LiCl3 (R-3m, rhombohedral) by r²SCAN -> cell volume per atom 22.5 Å³ per atom
Al3N2As (P3m1, trigonal) by PET-OMAD-S (machine-learned potential) -> cell volume per atom 13.8 Å³ per atom
CsYSe2 (P-3m1, trigonal) by LDA -> cell volume per atom 30.4 Å³ per atom
ordered Zr0.5Ti0.5 (P-6m2, hexagonal), (1+1) SL by PET-OMat-S (machine-learned potential) -> cell volume per atom 20.5 Å³ per atom
LuNbS4 (I4_1/a, tetragonal) by PET-OMAD-S (machine-learned potential) -> cell volume per atom 21.1 Å³ per atom
Cd3Zn3SeTe5 (P3m1), at 0.5 GPa by HSE06 -> cell volume per atom 30.8 Å³ per atom
CsZnInBr4Cl2 (C2, monoclinic) by PET-OMAD-S (machine-learned potential) -> cell volume per atom 34.1 Å³ per atom
AuCuIn4 (P4/mmm, tetragonal) by HSE06 -> cell volume per atom 22.5 Å³ per atom